Calculated properties

compound & symmetry & case & theory & largest moment of an atom by PBEsol+U+V [μB] \\
\hline
CoFe2Se4 & Pban & element: Fe & PBEsol+U+V (U and V by linear response) & 3.53 \\